First-principles data

delafossite AlCuO2 (R-3m) by derived from r²SCAN and from AFQMC on cohesion (with the RPA's size correction) -> AFQMC cohesive energy density 0.559 eV/Å³
CaLi2SiO4 (I-42m) by derived from r²SCAN and from AFQMC on cohesion (with the RPA's size correction) -> AFQMC cohesive energy density 0.544 eV/Å³
Li3As (P63/mmc) by derived from r²SCAN and from AFQMC on cohesion (with the RPA's size correction) -> AFQMC cohesive energy density 0.175 eV/Å³